{"compound": "adsorbed CH3CH2CH2C on Si-terminated Mo3Si(110)", "method": "rev-vdW-DF2", "shortest adsorbate-to-substrate C–Si bond distance [Å]": 1.91, "shortest adsorbate-to-substrate C–Mo bond distance [Å]": 2.11, "maximum C-C bond length within the adsorbate [Å]": 1.54}